Calculated properties

Calculations on Sr2CoGe (space group R3m) (-2% uniaxial strain along [0001]) with PBEsol+SOC (remark: doubtful) yield an average Fermi velocity of 2.493 10⁵ m/s.
With r2SCAN+SOC, we obtain for rhombohedral GaCu₂AuMg₄ (space group R-3m) an enthalpy of formation of -0.23 eV per atom.
Calculations on orthorhombic Rh₁₀WV (space group Imm2) with SevenNet-0 (machine-learned potential) yield a mean atomic volume of 14.2 A^3/atom.
With rVV10, we obtain for hexagonal InB₂N₃ (space group P6₃/m) (under 3 GPa) a calculated direct gap Eg,dir of 1.825 eV.